r2SCAN meta-GGA gives an additional C atom in a-Ta36Si14N50 (average over structural models, each at its lowest-energy site) (remark: a learned potential made the glass) a distance from C to the nearest host atom of 1.88 Å and a coordination number of C of 4.7.
r2SCAN meta-GGA gives an additional C atom in a-Ta2N (average over structural models, each at its lowest-energy site) (remark: a learned potential made the glass) a distance from C to the nearest host atom of 2.16 Å and a coordination number of C of 6.3.
r2SCAN meta-GGA gives an additional C atom in a-TaN (average over structural models, each at its lowest-energy site) (remark: a most stable site has a host atom moved to another place, and a lower one may have been missed; a learned potential made the glass) a distance from C to the nearest host atom of 2.11 Å and a coordination number of C of 5.7.
r2SCAN meta-GGA gives an additional C atom in a-WSi2 (average over structural models, each at its lowest-energy site) (remark: a learned potential made the glass) a distance from C to the nearest host atom of 1.91 Å and a coordination number of C of 5.